According to HSE, Ag2Zn in Fmmm (remark: without LO-TO splitting) has a highest optical phonon frequency at Γ of 159 cm-1.

At the r²SCAN level, Al4P2AsSb in R3m (at 4 GPa) shows an atomic volume of 22.1 Å³ per atom.